Compound, Symmetry, Case, Theory, Remark, me* [mₑ]
CsAlTe2, C2/c, -, AM05, -, 0.73
h-boron nitride, P6_3/mmc, +1% uniaxial strain parallel to [1-100], non-SCC DFTB+LJ (tight binding), -, 0.57
ZnAl2S4 (zinc thioaluminate), P-3m1, -, HSE06+D3, -, 0.55
Sr2MgH6, P-3m1, "[11-20] axis strained by +2%, remaining dimensions unchanged", r²SCAN, doubtful, 0.43
MgCd3Te4, P-4m2, -, HSE, -, 0.13
W2MoS4Te2, Cm, -, r2SCAN+D3(BJ), -, 0.66
ScHfNO2, I2_12_12_1, "biaxial ε∥ = +1%, (001) plane", GGA-PBEsol, -, 0.62
Tl2SeCl4Br2, I4/mmm, +1.5% biaxial strain in the (001) plane, SCAN, -, 0.57